V6WO12 (R-3), (10-11) surface, 11.2 Å film by r2SCAN → average nearest-neighbor distance 1.907 Å, slab thickness between the outermost nuclei 10.38 Å, smallest interatomic separation 1.735 Å
intermetallic Cu11Al (P-62m), (10-10) face, 11.4 Å thick layer by PBEsol (remark: doubtful) → N(E) within ~0.2 eV of EF 0.370 states/eV per atom
CaPS3, neutral point defect S_P in a sheet, 40-atom supercell, referenced to the pure elements by PBEsol → E_form 2.82 eV
intermetallic Sc2Cu2Zn (P4/mbm), (100) face, 3.5 Å thick layer by mBEEF → WF 3.44 eV
Cd2Hg2SeTe3 (Pmm2), point defect Br_Te (site 1 of 2), 1 of 12 replaced by r2SCAN+SOC (remark: doubtful: it includes the strain energy of another functional's geometry) → ΔE_sub -0.16 eV
HfTiS4 (hafnium titanium sulfide) (P-1) by r2SCAN+D3(BJ) → cell volume per atom 20.7 Å3/atom
AuCu2SiS4 (I-42m), neutral point defect V_Au, 32-atom supercell by r2SCAN → avg. 1NN radial relaxation around the defect (+ outward, − inward) -0.126 Å, largest displacement magnitude among host-lattice atoms 0.128 Å
Mo2Si3C5 (Cm) by r2SCAN → unit-cell parameter a 5.695 Å, b-axis lattice constant 15.28 Å, cell parameter along the c axis 3.179 Å
intermetallic AuAg8 (I4/mmm), (100) face, 12.9 Å thick layer by r2SCAN → WF 4.13 eV
B1 scandium monoselenide, point defect Li_Sc, 1 of 16 replaced by PBEsol → N(E) within ~0.4 eV of EF 0.556 states/eV per atom
intermetallic CaPdAgZn (R3m) by PBEsol → N(E) within ~0.4 eV of EF 0.398 states/eV per atom
Ag2Ga2SSe3 (C2), (100) face, 10.9 Å thick layer by GAM → electron affinity 4.53 eV